Calculated properties

We ran r2SCAN on RbCa(NH$_2$)$_3$ (C2/c, #15) and found that its shortest N–H bond length is 1.02 angstrom, its shortest Ca–N bond length is 2.49 angstrom and its shortest Rb–N bond length is 3.02 angstrom.